Computed values

Compound, Case, Theory, Remark, Result
"indium gallium oxide (amorphous, 1 In per 5 Ga)", "O atom (bonded to 1 In and 2 Ga; 2.94 Å from the defect) at an O vacancy (charge +2; the missing O was bonded to 1 In and 2 Ga; nearest metals Ga at 2.2 Å, Ga at 2.4 Å, Ga at 2.8 Å, Ga at 2.8 Å and In at 2.9 Å)", r2SCAN, such values missed their lab check; a learned potential made the glass, ¹⁷O NMR quadrupolar coupling parameter C_Q 7.07 MHz; η_Q 0.26
"indium gallium oxide (amorphous, 2 In per 1 Ga)", "O atom (bonded to 3 In and 1 Ga at 2.03 to 2.65 Å), defect-free, quenched sample 3", HSE06 on r2SCAN geometries, such values missed their lab check; a learned potential made the glass, ¹⁷O NMR quadrupolar coupling parameter C_Q 4.42 MHz
amorphous In-Ga-Zn-O (In:Ga:Zn = 1:4:1), "O atom (bonded to 3 Ga; 2.93 Å from the defect) at an O vacancy holding one H (charge +1; as H on metal; the missing O was bonded to 1 In, 2 Ga and 1 Zn; nearest metals Ga at 1.8 Å, In at 2.3 Å, Ga at 2.8 Å, Zn at 2.9 Å and Zn at 3.2 Å)", HSE06 on r2SCAN geometries, "such values missed their lab check; a learned potential made the glass; the sign means little, as η is near 1", ¹⁷O NMR quadrupolar coupling parameter C_Q 4.26 MHz
"gallium zinc oxide (amorphous, 1 Ga per 1 Zn)", "O atom (neighbours Ga at 1.80 Å (which has 4 O), Zn at 1.95 Å (4 O), Zn at 1.98 Å (4 O); 3.4 Å from the defect) at an O vacancy (charge 0; the missing O was bonded to 2 Ga and 1 Zn; nearest metals Ga at 1.5 Å, Ga at 1.7 Å, Zn at 2.5 Å, Ga at 3.5 Å and Ga at 3.8 Å)", HSE06 on r2SCAN geometries, such values missed their lab check; a learned potential made the glass, ¹⁷O NMR quadrupolar coupling parameter C_Q -5.52 MHz; η_Q 0.58
"indium gallium oxide (amorphous, 1 In per 1 Ga)", "O atom (bonded to 1 In and 3 Ga at 1.88 to 2.25 Å), defect-free, quenched sample 6", HSE06 on r2SCAN geometries, such values missed their lab check; a learned potential made the glass, ¹⁷O NMR quadrupolar coupling parameter C_Q 2.88 MHz
amorphous In-Ga-Zn oxide (In:Ga:Zn = 3:2:1), "O atom (bonded to 2 In and 2 Ga; 3.62 Å from the defect) at an O vacancy (charge +2; the missing O was bonded to 3 In and 1 Zn; nearest metals In at 2.3 Å, In at 2.3 Å, Zn at 2.5 Å, In at 2.5 Å and Ga at 3.4 Å)", LAK on r2SCAN geometries, such values missed their lab check; a learned potential made the glass; includes a lasting rearrangement of the glass, ¹⁷O NMR quadrupolar coupling parameter C_Q -1.56 MHz
"indium gallium oxide (amorphous, 3 In per 1 Ga)", "O atom (bonded to 4 In; 3.46 Å from the defect) at an O vacancy (charge 0; the missing O was bonded to 4 In; nearest metals In at 1.7 Å, In at 2.2 Å, In at 2.4 Å, In at 2.8 Å and In at 3.3 Å)", LAK on r2SCAN geometries, such values missed their lab check; a learned potential made the glass; it may ionize in a larger cell, ¹⁷O NMR quadrupolar coupling parameter C_Q 2.10 MHz
low-density a-InGaZnO4 model with ρ = 4.75 g·cm⁻³, "O atom (bonded to 1 In, 1 Ga and 1 Zn; 2.84 Å from the defect) at an O vacancy (charge +2; the missing O was bonded to 2 Ga and 2 Zn; nearest metals Ga at 1.7 Å, Zn at 2.1 Å, Ga at 2.5 Å, Zn at 2.7 Å and Ga at 3.1 Å)", HSE06 on r2SCAN geometries, such values missed their lab check; a learned potential made the glass; includes a lasting rearrangement of the glass, ¹⁷O NMR quadrupolar coupling parameter C_Q 4.08 MHz
amorphous In-Ga-Zn-O (In:Ga:Zn = 1:3:6), "O atom (bonded to 2 In and 2 Zn; 2.68 Å from the defect) at an O vacancy holding one H (charge -1; as H on metal; the missing O was bonded to 3 In and 1 Zn; nearest metals In at 2.1 Å, Zn at 2.3 Å, In at 2.4 Å, In at 2.4 Å and In at 3.1 Å)", r2SCAN, "such values missed their lab check; a learned potential made the glass; it may ionize in a larger cell; metals trap two of the electrons, and in HSE06 such forms are almost never as stable as charge +1", ¹⁷O NMR quadrupolar coupling parameter C_Q -1.93 MHz; η_Q 0.86
amorphous In-Ga-Zn-O (In:Ga:Zn = 2:1:3), "O atom (bonded to 4 Zn; 3.33 Å from the defect) at an O vacancy (charge +2; the missing O was bonded to 1 Ga and 3 Zn; nearest metals Zn at 2.3 Å, Zn at 2.4 Å, Zn at 2.6 Å, Ga at 3.0 Å and Zn at 3.4 Å)", r2SCAN, such values missed their lab check; a learned potential made the glass, ¹⁷O NMR quadrupolar coupling parameter C_Q 4.03 MHz; η_Q 0.88
a-In2O3, "O atom (bonded to 4 In; 2.71 Å from the defect) at interstitial H (charge -1; as H on metal; nearest metals In at 1.9 Å, In at 2.0 Å, In at 2.8 Å, In at 3.3 Å and In at 3.6 Å)", HSE06 on r2SCAN geometries, "such values missed their lab check; a learned potential made the glass; usually not the lowest form at this charge; the sign means little, as η is near 1", ¹⁷O NMR quadrupolar coupling parameter C_Q 2.91 MHz
amorphous In-Zn oxide (In:Zn = 5:1), "O atom (bonded to 4 In at 2.10 to 2.17 Å), defect-free, quenched sample 3", HSE06 on r2SCAN geometries, such values missed their lab check; a learned potential made the glass, ¹⁷O NMR quadrupolar coupling parameter C_Q 2.12 MHz